Calculated properties

crystal; symmetry; case; theory; result
CsKWBr6; F-43m; -; DFT (PBEsol); "polycrystalline longitudinal elastic wave velocity vl 2.181 km s⁻¹; isotropic aggregate VS 1.195 km s⁻¹; elastic Debye temperature θD 126.0 K"
RuNiCu; Imm2; +1.6% uniaxial strain along [010]; optB88-vdW; "near-Fermi-level density of states (DOS, window half-width ≈ 0.2 eV) 1.606 states/eV per atom; ⟨vF⟩ 1.978 10⁵ m/s; total energy per atom referenced to zero strain 1.211 meV/atom; uniaxial stress σ (positive in tension) 1.571 GPa"
WIr3Co2; C2/m; -; DFT (PBEsol); "unit-cell parameter a 8.706 Å; unit-cell edge length b 2.678 Å; lattice parameter c 7.474 Å; crystal density 18.41 g cm⁻³; avg. NN distance rNN 2.612 Å; conventional unit-cell parameter β 114.6 deg"
Ga4AlSb5; Cm; -1.6% biaxial strain in the (11-20) plane; r2SCAN meta-GGA; "unit-cell parameter a 7.410 Å; unit-cell edge length b 4.389 Å; lattice parameter c 17.61 Å; crystal density 5.359 g cm⁻³; avg. NN distance rNN 2.629 Å; shortest Ga–neighbor distance in the first coordination shell 2.624 Å"
TiMo3Ge8; Pm; -; PET-MAD-S 1.6 (machine-learned potential); V/N 16 A^3/atom
α-MoB2; P6/mmm; -3% biaxial strain in the (11-20) plane; DFT (PBEsol); "near-Fermi-level density of states (DOS, window half-width ≈ 0.2 eV) 0.451 states/eV per atom; ⟨vF⟩ 6.935 10⁵ m/s; total energy per atom referenced to zero strain 32.96 meV/atom; average in-plane normal stress (+ tensile, − compressive) -20.76 GPa"
VSTe; I212121; -; DFT-LDA; V/N 24 A^3/atom
NaCrHfTe4; Cm; -; SevenNet-0 (machine-learned potential); B0 20 GPa